- CaGe2O5 [P-1]: HSE06 formation energy -2.15 eV per atom
- orthorhombic Y₂P₄O₁₃ [C222₁]: r2SCAN+rVV10 modulus of rigidity (G) 35 GPa, Young modulus 92 GPa
- monoclinic V₂Bi₄O₁₁ [P2₁/c]: r2SCAN bulk modulus 49 GPa
- MgAl2SiN4 [Pmn21]: r2SCAN+U, scaled to measurement r²SCAN+U emission energy E_em of Mn²⁺ 2.07 eV
- tetragonal Cd₂Hg₂MgTe₅(001) surface [I4̄m2]: band alignment in G0W0 (on r2SCAN's bands) G₀W₀ ionization energy (IE) of the lowest-energy facet 5.88 eV, EA (G0W0) 4.70 eV
- chalcopyrite ZnGeAs₂: HSE06 calculated lowest direct bandgap 1.12 eV, bandgap calculated with spin–orbit coupling (SOC) 1.03 eV; vs measured: band gap 1.16 eV (chalcopyrite), band gap 1.16 eV (thermal gap, extrapolated to 0 K, conductivity)
- Ag2MgSiS4 [I-42m]: HSE06+D3 average volume per atom 20.9 Å³/atom
- orthorhombic CaSr₂P₂ [Cmc2₁]: r2SCAN formation energy -1.28 eV per atom
- monoclinic Pt₆Ca₂Ge [C2/m]: r2SCAN ρλ 21.3 10⁻¹⁶ Ω m², (ρλ)_min (best transport axis) 16.4 10⁻¹⁶ Ω m², worst-axis ρλ product 33.0 10⁻¹⁶ Ω m², current spin polarization P (majority minus minority) 0.00 %
- trigonal InGeSe₃ [P3̄1m], sulfur in an interstitial position: the study of a defect in DD-RSH-CAM (with r2SCAN+rVV10's lattice and size correction) E_C − E_D (DD-RSH-CAM) 1.07 eV, distance of the deepest charge transition level from the closer band edge, calculated with DD-RSH-CAM 0.58 eV
- rhombohedral GdNaS₂ [R3̄m]: PBEsol, at the ground state's structure estimated E_C − E_5d(Ce³⁺) 0.17 eV
- GdPdAl [Pnma], (100) surface: r2SCAN workfunction 2.78 eV
- tetragonal SnGa₄Sb₂S [I4̄2m]: r2SCAN+rVV10 average volume per atom 26.6 Å³/atom
- cubic SbN [P2₁3]: r2SCAN+rVV10 average volume per atom 17.4 Å³/atom
- Sr4LaO(BO3)3 [Cm]: r2SCAN ρ_calc 4.32 g/cm^3, energy relative to the most stable decomposition products 9 meV/atom, cohesive energy (E_coh) 6.37 eV per atom
- monoclinic CdCu₂PbSeS₃ [Cm]: r2SCAN ρ_calc 5.65 g/cm^3, energy relative to the most stable decomposition products 104 meV/atom, cohesive energy (E_coh) 3.29 eV per atom, DOS(E_F) 0.19 per eV per atom
- monoclinic Sn₃AlLa₃ [C2/m]: r2SCAN specific surface energy of the easiest face in its most favourable termination 0.65 J/m^2
- monoclinic TiSi₂O₆ [C2]: r2SCAN bulk modulus 23 GPa
- tetragonal GaPd₂LaSi(101) surface [P4/nmm]: r2SCAN workfunction 3.07 eV
- triclinic Zn₇AuO₁₆ [P1̄]: r2SCAN calculated bandgap energy 0.90 eV
- orthorhombic ScY₂N₃ [Immm]: r2SCAN modulus of rigidity (G) 135 GPa, Young modulus 324 GPa
- monoclinic AuI₃ [P2₁/c]: r2SCAN+rVV10 modulus of rigidity (G) 6 GPa, Young modulus 17 GPa
- hexagonal WScSi [P6̄2m]: LDA modulus of rigidity (G) 79 GPa, Young modulus 206 GPa
- orthorhombic GaNdBaO₄ [P2₁2₁2₁]: HSE06 (remark: without spin-orbit coupling) HSE06 minimum same-k energy spacing from the lowest conduction band to the next near the conduction band minimum (up to 5 eV) 0.02 eV
- orthorhombic Fe₂Dy₃Si₃ [Cmcm]: r2SCAN (remark: 4f levels left out) calculated bandgap energy 0.00 eV
- Mn3FeCo4 [P4/mmm]: r2SCAN modulus of rigidity (G) 117 GPa, Young modulus 296 GPa
- tetragonal ZnLa₂Sb₄ [P4̄m2]: r2SCAN+rVV10 average volume per atom 28.4 Å³/atom
- orthorhombic Ga₂CoGd [Cmmm]: r2SCAN bulk modulus 94 GPa
- A15 SnTa₃: r2SCAN+rVV10 formation energy -0.11 eV per atom
- tetragonal SnZnMgO₄ [P4₁22]: G₀W₀@r2SCAN, before the exciton calculated E_g (G0W0, no excitonic correction) 4.74 eV
- HfTiRe [P4/nmm]: r2SCAN average volume per atom 17.7 Å³/atom
- 6H-perovskite Ru₂CaBa₃O₉, lithium in an interstitial position: r2SCAN interstitial lithium binding energy 1.09 eV, insertion voltage V_ins (one Li atom added) 1.09 V, relaxation volume of one Li interstitial 6.3 Å^3, Δμ_tot of the cell upon incorporation of a single Li atom 1 Bohr magnetons